Calculated properties

formula & symmetry & case & method & remark & ionization potential (IP) [eV] \\
\hline
ordered PbSe$_{0.5}$Te$_{0.5}$(11$\bar{2}$0) surface & #160 & 8.7 Å thick layer & r²SCAN & - & 4.93 \\
rutile VO2 & P42/mnm & (101) surface, 4.8 Å film & HSE06 & doubtful: the cells may be in different spin or electronic states, so their differences needn't come from the stated change & 6.30 \\
La3CuO6 & P2/m & (110) surface, 6.3 Å film & EV93 & - & 4.55 \\
kaolinite H$_{4}$Al$_{2}$Si$_{2}$O$_{9}$ & - & 2D sheet, 2 ML & PBEsol+D3(BJ) & doubtful & 8.19 \\